{"compound": "CoSe5", "space_group": "P2/m", "method": "r2SCAN", "worst-axis ρ0λ [×10⁻¹⁶ Ω m²]": 71.4}